First-principles data

According to ωB97M-V//ωB97X-D3(BJ), the gas-phase dissociative electron attachment e⁻ + GeCl3(O2CH) → GeCl3 + O2CH⁻ (remark: not checked against measurements) has a minimum energy thermochemically required for the reaction at 0 K of 0.33 eV.
At the B2GP-PLYP-D3(BJ)//ωB97X-D3(BJ) level, the F⁻ + IrH2F⁺ ion-pair channel of gas-phase IrH2F2 under electron impact (remark: not checked against measurements) shows a minimum energy thermochemically required for the reaction at 0 K of 10.26 eV.
At the ωB97M-V//ωB97X-D3(BJ) level, the gas-phase ion-pair formation e⁻ + 1-C4F8 → CF2CFCF2⁺ + CF3⁻ + e⁻ (parent molecule: octafluoro-1-butene) (remark: not checked against measurements) shows a minimum energy thermochemically required for the reaction at 0 K of 9.64 eV.
According to CCSD(T)//ωB97X-D3(BJ), dissociative ionization of gaseous InCl3(PH3) into InCl2(PH3) + Cl⁺ + 2 e⁻ by electron impact (remark: not checked against measurements) has a minimum energy thermochemically required for the reaction at 0 K of 16.84 eV.
At the B2GP-PLYP-D3(BJ)//ωB97X-D3(BJ) level, the gas-phase dissociative ionization e⁻ + Hf(OMe)4(AsH3) → Hf(OMe)4 + AsH3⁺ + 2 e⁻ (remark: not checked against measurements) shows a minimum energy thermochemically required for the reaction at 0 K of 9.81 eV.
According to CCSD(T)//ωB97X-D3(BJ), the I⁻ + TiCl⁺ ion-pair channel of gas-phase TiClI under electron impact (remark: not checked against measurements) has a minimum energy thermochemically required for the reaction at 0 K of 7.75 eV.
At the r2SCAN-D4//ωB97X-D3(BJ) level, the O⁻ + MoS⁺ ion-pair channel of gas-phase MoOS under electron impact (remark: not checked against measurements) shows a minimum energy thermochemically required for the reaction at 0 K of 12.40 eV.
According to CCSD(T)//ωB97X-D3(BJ), dissociative ionization of gaseous FeBr(CO)2 into Fe(CO)2 + Br⁺ + 2 e⁻ by electron impact (remark: not checked against measurements; a ground state's spin is unsure; spin-contaminated) has a minimum energy thermochemically required for the reaction at 0 K of 15.12 eV.
At the PBE0-D3(BJ)//ωB97X-D3(BJ) level, the gas-phase dissociative ionization e⁻ + AlH(NEtMe) → Al(NEtMe)⁺ + H + 2 e⁻ (remark: not checked against measurements) shows a minimum energy thermochemically required for the reaction at 0 K of 9.39 eV.
According to CCSD(T)//ωB97X-D3(BJ), dissociative electron capture by gaseous MoHCl4 to give MoHCl3 + Cl⁻ (remark: not checked against measurements) has a minimum energy thermochemically required for the reaction at 0 K of -1.25 eV.
At the ωB97M-V//ωB97X-D3(BJ) level, the gas-phase dissociative electron attachment e⁻ + disilazane → NSi2H6 + H⁻ (remark: not checked against measurements) shows a minimum energy thermochemically required for the reaction at 0 K of 3.90 eV.
According to B2GP-PLYP-D3(BJ)//ωB97X-D3(BJ), neutral loss of CO on electron ionization of gaseous FeCl(CO)3 (products: FeCl(CO)2⁺ + CO + 2 e⁻) (remark: not checked against measurements; a ground state's spin is unsure) has a minimum energy thermochemically required for the reaction at 0 K of 9.14 eV.
At the r2SCAN-D4//ωB97X-D3(BJ) level, the gas-phase dissociative ionization e⁻ + SnF3I → SnF3⁺ + I + 2 e⁻ (remark: not checked against measurements) shows a minimum energy thermochemically required for the reaction at 0 K of 12.62 eV.
According to r2SCAN-D4//ωB97X-D3(BJ), the gas-phase dissociative electron attachment e⁻ + In(CH2Ph)Cl2 → InCl2⁻ + CH2Ph (remark: not checked against measurements) has a minimum energy thermochemically required for the reaction at 0 K of -1.33 eV.
According to r2SCAN-D4//ωB97X-D3(BJ), the gas-phase ion-pair formation e⁻ + TiF4(thf) → TiF3(thf)⁺ + F⁻ + e⁻ (thf: tetrahydrofuran) (remark: not checked against measurements) has a minimum energy thermochemically required for the reaction at 0 K of 8.78 eV.
At the B2GP-PLYP-D3(BJ)//ωB97X-D3(BJ) level, the gas-phase ion-pair formation e⁻ + Ru(allyl)I(CO) → Ru(allyl)(CO)⁺ + I⁻ + e⁻ (remark: not checked against measurements) shows a minimum energy thermochemically required for the reaction at 0 K of 7.18 eV.
According to PBE0-D3(BJ)//ωB97X-D3(BJ), the gas-phase electron–SbOF collision process yielding the SbF⁺ fragment ion, a neutral O atom and 2 free electrons (remark: not checked against measurements) has a minimum energy thermochemically required for the reaction at 0 K of 13.17 eV.
At the r2SCAN-D4//ωB97X-D3(BJ) level, the gas-phase ion-pair formation e⁻ + LaCl → La⁺ + Cl⁻ + e⁻ (remark: not checked against measurements; a ground state's spin is unsure; an atom's spin-orbit lowering may be too small) shows a minimum energy thermochemically required for the reaction at 0 K of 7.07 eV.
At the r2SCAN-D4//ωB97X-D3(BJ) level, the H⁻ + GaI2⁺ ion-pair channel of gas-phase GaHI2 under electron impact (remark: not checked against measurements) shows a minimum energy thermochemically required for the reaction at 0 K of 9.75 eV.
At the CCSD(T)//ωB97X-D3(BJ) level, dissociative ionization of gaseous ReOCl into ReO + Cl⁺ + 2 e⁻ by electron impact (remark: not checked against measurements; some of this molecule's thresholds have a large triples correction; a ground state's spin is unsure; lacks the spin-orbit correction) shows a minimum energy thermochemically required for the reaction at 0 K of 17.41 eV.
According to ωB97M-V//ωB97X-D3(BJ), the gas-phase ion-pair formation e⁻ + InMe(NMe2) → InMe⁺ + NMe2⁻ + e⁻ (remark: not checked against measurements) has a minimum energy thermochemically required for the reaction at 0 K of 7.96 eV.
According to PBE0-D3(BJ)//ωB97X-D3(BJ), the gas-phase dissociative electron attachment e⁻ + PdCp(NH2) → Pd(NH2) + Cp⁻ (remark: not checked against measurements) has a minimum energy thermochemically required for the reaction at 0 K of 0.48 eV.
According to B2GP-PLYP-D3(BJ)//ωB97X-D3(BJ), the gas-phase dissociative ionization e⁻ + ZrCpCl3 → ZrCl3 + Cp⁺ + 2 e⁻ (remark: not checked against measurements) has a minimum energy thermochemically required for the reaction at 0 K of 12.62 eV.
At the ωB97M-V//ωB97X-D3(BJ) level, the gas-phase dissociative electron attachment e⁻ + GeMe3(SMe) → GeMe2(SMe) + CH3⁻ (remark: not checked against measurements) shows a minimum energy thermochemically required for the reaction at 0 K of 3.27 eV.
At the ωB97M-V//ωB97X-D3(BJ) level, the gas-phase dissociative electron attachment e⁻ + Si(O)Me → SiMe + O⁻ (remark: not checked against measurements) shows a minimum energy thermochemically required for the reaction at 0 K of 4.61 eV.
According to ωB97M-V//ωB97X-D3(BJ), the Cl⁻ + C2H5⁺ ion-pair channel of gas-phase C2H5Cl under electron impact (parent molecule: chloroethane) (remark: not checked against measurements) has a minimum energy thermochemically required for the reaction at 0 K of 8.02 eV.
According to PBE0-D3(BJ)//ωB97X-D3(BJ), the gas-phase dissociative ionization e⁻ + SiF2Cl2 → SiF2Cl + Cl⁺ + 2 e⁻ (remark: not checked against measurements) has a minimum energy thermochemically required for the reaction at 0 K of 17.78 eV.
At the B2GP-PLYP-D3(BJ)//ωB97X-D3(BJ) level, the gas-phase dissociative ionization e⁻ + SnMe2F2 → SnMeF2⁺ + CH3 + 2 e⁻ (remark: not checked against measurements) shows a minimum energy thermochemically required for the reaction at 0 K of 11.24 eV.
At the r2SCAN-D4//ωB97X-D3(BJ) level, neutral loss of CH3 on electron ionization of gaseous C2H5I (products: CH2I⁺ + CH3 + 2 e⁻) (parent molecule: iodoethane) shows a minimum energy thermochemically required for the reaction at 0 K of 11.97 eV.
According to r2SCAN-D4//ωB97X-D3(BJ), the gas-phase dissociative electron attachment e⁻ + SeH(NH2) → SeH⁻ + NH2 (remark: not checked against measurements) has a minimum energy thermochemically required for the reaction at 0 K of 0.08 eV.
At the PBE0-D3(BJ)//ωB97X-D3(BJ) level, the gas-phase dissociative ionization e⁻ + InH(NMe2) → In(NMe2)⁺ + H + 2 e⁻ (remark: not checked against measurements) shows a minimum energy thermochemically required for the reaction at 0 K of 7.81 eV.
According to CCSD(T)//ωB97X-D3(BJ), the gas-phase dissociative electron attachment e⁻ + MgO → Mg + O⁻ (remark: not checked against measurements) has a minimum energy thermochemically required for the reaction at 0 K of 0.81 eV.